We ran ωB97M-V//ωB97X-D3(BJ) on W(CO)4⁻ formation through loss of neutral CO in DEA to gaseous W(CO)5 (remark: not checked against measurements) and found that its reaction threshold energy from thermochemistry at 0 K is -0.03 eV. When the gas-phase dissociative electron attachment e⁻ + MoO2Cl(OMe) → MoO2Cl⁻ + OCH3 is calculated with CCSD(T)//ωB97X-D3(BJ) (remark: not checked against measurements; some of this molecule's thresholds have a large triples correction; a ground state's spin is unsure), the reaction threshold energy from thermochemistry at 0 K is 1.84 eV. When electron-impact ion-pair formation from gas-phase TeHF giving TeF⁺ and H⁻ is calculated with CCSD(T)//ωB97X-D3(BJ) (remark: not checked against measurements), the reaction threshold energy from thermochemistry at 0 K is 11.03 eV. When electron-impact cracking of HC3N gas to NCC⁺ + CH + 2e⁻ (parent molecule: cyanoacetylene) is calculated with B2GP-PLYP-D3(BJ)//ωB97X-D3(BJ) (remark: this method's mean absolute error is over its lab check's limit), the reaction threshold energy from thermochemistry at 0 K is 20.16 eV. We ran PBE0-D3(BJ)//ωB97X-D3(BJ) on the dissociative attachment of a free electron to SnFCl3 (gas phase, products SnCl3⁻ and F) (remark: not checked against measurements) and found that its reaction threshold energy from thermochemistry at 0 K is 0.43 eV. We ran ωB97M-V//ωB97X-D3(BJ) on electron-impact ion-pair formation from gas-phase GaH2(NH2) giving GaH(NH2)⁺ and H⁻ (remark: not checked against measurements) and found that its reaction threshold energy from thermochemistry at 0 K is 9.46 eV. We ran B2GP-PLYP-D3(BJ)//ωB97X-D3(BJ) on the gas-phase ion-pair formation e⁻ + ZrCl4 → ZrCl3⁺ + Cl⁻ + e⁻ (remark: not checked against measurements) and found that its reaction threshold energy from thermochemistry at 0 K is 9.25 eV. We ran PBE0-D3(BJ)//ωB97X-D3(BJ) on ZrCl⁻ formation through loss of neutral NH2 in DEA to gaseous ZrCl(NH2) (remark: not checked against measurements; a ground state's spin is unsure) and found that its reaction threshold energy from thermochemistry at 0 K is 3.40 eV. When the Mo(OH)2 + O⁻ channel of DEA to gaseous MoO(OH)2 is calculated with PBE0-D3(BJ)//ωB97X-D3(BJ) (remark: not checked against measurements; a ground state's spin is unsure), the reaction threshold energy from thermochemistry at 0 K is 5.15 eV. When the gas-phase dissociative electron attachment e⁻ + AlEt2Cl → AlEt2 + Cl⁻ is calculated with r2SCAN-D4//ωB97X-D3(BJ) (remark: not checked against measurements), the reaction threshold energy from thermochemistry at 0 K is 1.63 eV. We ran B2GP-PLYP-D3(BJ)//ωB97X-D3(BJ) on the gas-phase dissociative ionization e⁻ + MnCpF → MnCp⁺ + F + 2 e⁻ (remark: not checked against measurements) and found that its reaction threshold energy from thermochemistry at 0 K is 12.18 eV. We ran ωB97M-V//ωB97X-D3(BJ) on the OsCl3 + Cl⁻ channel of DEA to gaseous OsCl4 (remark: not checked against measurements; a ground state's spin is unsure) and found that its reaction threshold energy from thermochemistry at 0 K is -0.90 eV. We ran CCSD(T)//ωB97X-D3(BJ) on dissociative ionization of gaseous InH2(AsH3) by electron impact to give InH2 + AsH3⁺ + 2 e⁻ (remark: not checked against measurements) and found that its reaction threshold energy from thermochemistry at 0 K is 9.94 eV. We ran PBE0-D3(BJ)//ωB97X-D3(BJ) on the gas-phase dissociative electron attachment e⁻ + SiMe3(CF3) → SiMe3⁻ + CF3 (remark: not checked against measurements) and found that its reaction threshold energy from thermochemistry at 0 K is 3.05 eV. We ran PBE0-D3(BJ)//ωB97X-D3(BJ) on NH2⁻ formation from SnF3(NH2) by gas-phase DEA with loss of neutral SnF3 (remark: not checked against measurements) and found that its reaction threshold energy from thermochemistry at 0 K is 2.45 eV. We ran CCSD(T)//ωB97X-D3(BJ) on O⁺ fragment ion production via e⁻ + TaO2I → TaOI + O⁺ + 2e⁻ in the gas phase (remark: not checked against measurements; a ground state's spin is unsure) and found that its reaction threshold energy from thermochemistry at 0 K is 20.58 eV. We ran B2GP-PLYP-D3(BJ)//ωB97X-D3(BJ) on the gas-phase dissociative ionization e⁻ + SnHEt3 → SnHEt2 + C2H5⁺ + 2 e⁻ (remark: not checked against measurements) and found that its reaction threshold energy from thermochemistry at 0 K is 10.81 eV. When the gas-phase ion-pair formation e⁻ + Ru(dmbd)(CO) → Ru(CO)⁻ + dmbd⁺ + e⁻ (dmbd: 2,3-dimethylbutadiene) is calculated with B2GP-PLYP-D3(BJ)//ωB97X-D3(BJ) (remark: not checked against measurements; spin-contaminated), the reaction threshold energy from thermochemistry at 0 K is 10.34 eV. We ran CCSD(T)//ωB97X-D3(BJ) on the LaI(OH)⁺ + I + 2e⁻ channel in electron ionization of gaseous LaI2(OH) (remark: not checked against measurements) and found that its reaction threshold energy from thermochemistry at 0 K is 9.36 eV. We ran CCSD(T)//ωB97X-D3(BJ) on the gas-phase dissociative ionization e⁻ + TiF3(NH3) → TiF2(NH3) + F⁺ + 2 e⁻ (remark: not checked against measurements) and found that its reaction threshold energy from thermochemistry at 0 K is 23.60 eV. We ran ωB97M-V//ωB97X-D3(BJ) on the gas-phase ion-pair formation e⁻ + Si(NMe2)(OMe)2 → Si(OMe)2⁺ + NMe2⁻ + e⁻ (remark: not checked against measurements) and found that its reaction threshold energy from thermochemistry at 0 K is 9.90 eV. We ran r2SCAN-D4//ωB97X-D3(BJ) on the WF3(NH2) + F⁻ channel of DEA to gaseous WF4(NH2) (remark: not checked against measurements) and found that its reaction threshold energy from thermochemistry at 0 K is 2.24 eV. When electron-impact cracking of SiF2(OH)2 gas to SiF2(OH)⁺ + OH + 2e⁻ is calculated with ωB97M-V//ωB97X-D3(BJ) (remark: not checked against measurements), the reaction threshold energy from thermochemistry at 0 K is 14.06 eV. When the gas-phase ion-pair formation e⁻ + InMe2(OH2) → InMe(OH2)⁺ + CH3⁻ + e⁻ is calculated with PBE0-D3(BJ)//ωB97X-D3(BJ) (remark: not checked against measurements), the reaction threshold energy from thermochemistry at 0 K is 7.92 eV. We ran ωB97M-V//ωB97X-D3(BJ) on the gas-phase ion-pair formation e⁻ + PdO2 → PdO⁺ + O⁻ + e⁻ (remark: not checked against measurements; a ground state's spin is unsure; spin-contaminated) and found that its reaction threshold energy from thermochemistry at 0 K is 9.72 eV. When the gas-phase dissociative electron attachment e⁻ + BH2(OEt) → BH2 + OEt⁻ is calculated with CCSD(T)//ωB97X-D3(BJ) (remark: not checked against measurements), the reaction threshold energy from thermochemistry at 0 K is 4.37 eV. When the gas-phase dissociative ionization e⁻ + Ru(EtCp)Et → Ru(EtCp)⁺ + C2H5 + 2 e⁻ is calculated with B2GP-PLYP-D3(BJ)//ωB97X-D3(BJ) (remark: not checked against measurements), the reaction threshold energy from thermochemistry at 0 K is 8.63 eV. When Co(CO)2(NO)⁻ formation through loss of neutral N2 in DEA to gaseous Co(CO)2(NO)(N2) is calculated with r2SCAN-D4//ωB97X-D3(BJ) (remark: not checked against measurements), the reaction threshold energy from thermochemistry at 0 K is -1.22 eV. When the AlBr + Br⁻ channel of DEA to gaseous AlBr2 is calculated with B2GP-PLYP-D3(BJ)//ωB97X-D3(BJ) (remark: not checked against measurements), the reaction threshold energy from thermochemistry at 0 K is -0.87 eV. We ran PBE0-D3(BJ)//ωB97X-D3(BJ) on electron-impact ion-pair formation from gas-phase PH2(SH) yielding PH2⁺ and SH⁻ (remark: not checked against measurements) and found that its reaction threshold energy from thermochemistry at 0 K is 10.60 eV. When ion-pair production in the gas phase (e + GaCl2(PH3) → PH3⁺ + GaCl2⁻ + e) is calculated with ωB97M-V//ωB97X-D3(BJ) (remark: not checked against measurements), the reaction threshold energy from thermochemistry at 0 K is 7.14 eV. When electron-impact ion-pair formation from gas-phase BHCl2 giving BCl2⁺ and H⁻ is calculated with CCSD(T)//ωB97X-D3(BJ) (remark: not checked against measurements), the reaction threshold energy from thermochemistry at 0 K is 11.08 eV.